First-principles data

crystal & system & functional & remark & absolute IR intensity A per cell (E-field perpendicular to the surface) [km/mol] \\
\hline
amorphous InGaZnO4 with 6.9 OH per nm² & band of the O-H stretch of hydrogen-bonded OH bonded to Ga and In (one mode per cell) at the reacting site before the step O-GaMe2* + H2O → O-GaMe(OH)* + CH4 (earlier: GaMe3 binds at O-H and loses Me as CH4), 1.2 nm² cell & r2SCAN+rVV10 & not checked against measurements; one small patch, and a learned potential made the glass & 6.3 \\
α-cristobalite SiO2(101) with 4.9 single silanols per nm² & band of the Si-O stretch of O bonded to Hf and Si (mixed with the Hf-O stretch of O bonded to Hf and Si; one mode per cell) at the reacting site after the step O-Hf(OMe)3* + H2S → O-Hf(OMe)2(SH)* + MeOH (earlier: Hf(OMe)4 monomer binds at O-H and loses OMe as MeOH), 1.6 nm² cell & rev-vdW-DF2 & not checked against measurements; the product may have lower forms & 280 \\